Calculated properties

Calculations on cubic Cu3Sb2 (copper antimonide) (Pn-3m) with DFT-PBEsol yield a V/N of 20.5 Å³/atom.

Calculations on trigonal NiCuSn2 intermetallic (P-3m1) with DFT-PBEsol yield a V/N of 17.4 Å³/atom.